Computed values

LAK + Landauer transport run on Σ19 (331)[1-10] symmetric tilt grain boundary in rock-salt TiC (remark: the same calculation in r2SCAN missed its lab check on pure metals' clean boundaries) finished: area-specific resistance = 17.5 fΩ m², ⟨R⟩, average electron reflection probability = 85.2 %, Landauer G/A = 0.04865 ×10¹⁵ S/m²